{"formula": "cubic TiC", "sg": "Fm3̄m, cubic", "case": "He bound to the Ti vacancy", "xc": "RPBE on rescaled r2SCAN geometries", "remark": "not checked against measurements; the lone vacancy reconstructs, with host C displaced off the lattice sites", "common logarithm of the vacancy content per matrix atom that puts half of the He in He–vacancy complexes at 100 °C": -37.9, "common logarithm of the vacancy content per matrix atom that puts half of the He in He–vacancy complexes at 400 °C": -20.8, "common logarithm of the vacancy content per matrix atom that puts half of the He in He–vacancy complexes at 800 °C": -12.9}